DFT results

compound, space group, method, surface formation energy [J/m^2]
PbMg2N(0001) slab, "P6_3/mmc, no. 194", r2SCAN, 0.67